First-principles data

r2SCAN+rVV10//rev-vdW-DF2 run on MoO₂I₂(ads) on NH-precovered Mo(110) with a NH areal density of 10.7 × 10^14 cm⁻², periodic surface cell of 1.12 square nanometres (remark: the same calculation in rev-vdW-DF2 missed its lab check on clean surfaces; the layer rearranges into a higher form than its reference, and a lower one may exist; it may split as it lands) finished: coverage-induced change in adsorption energy from the clean surface (positive if weaker) = 3.50 eV
r2SCAN+rVV10//rev-vdW-DF2 run on HCO adsorbed on Ir(211) precovered with 1.6 hfac per nm², 1.82 nm² cell, hfac: hexafluoroacetylacetonate (remark: the same calculation in rev-vdW-DF2 missed its lab check on clean surfaces; the clean surface's cell may differ in width) finished: coverage-induced change in adsorption energy from the clean surface (positive if weaker) = -0.01 eV
RPBE//rev-vdW-DF2 run on SiH₂I on EtCp-precovered (1.9 nm⁻²) Co/Si-terminated CoSi(100), periodic surface cell of 1.56 square nanometres (remark: the same calculation in rev-vdW-DF2 missed its lab check on clean surfaces; the clean surface's cell may differ in width) finished: coverage-induced change in adsorption energy from the clean surface (positive if weaker) = 0.10 eV
optB88-vdW//rev-vdW-DF2 run on Ni(tmeda)Cl2 adsorbed on Ni/Si-terminated NiSi(111) precovered with 5.2 Cl per nm², 1.54 nm² cell, tmeda: tetramethylethylenediamine (remark: the same calculation in rev-vdW-DF2 missed its lab check on clean surfaces; the layer rearranges into a higher form than its reference, and a lower one may exist; it may split as it lands; the search may have missed a lower arrangement of the layer; it binds differently on the clean surface) finished: coverage-induced change in adsorption energy from the clean surface (positive if weaker) = 0.94 eV